Calculated properties

formula & symmetry & theory & G$_{VRH}$ [GPa] & Young's modulus E in the Hill approximation [GPa] & highest phonon frequency at q = 0 for the cell used in the calculation [1/cm] & energy relative to the composition-weighted average of InGaSe$_3$ and InGaTe$_3$ in their Cmc21 forms [meV per atom] & Poisson's ratio from the Hill-averaged bulk and shear moduli \\
\hline
In2Ga2Te3Se3 & Cm & rVV10 & 12.65 & 33.40 & 230.3 & 23.42 & 0.320 \\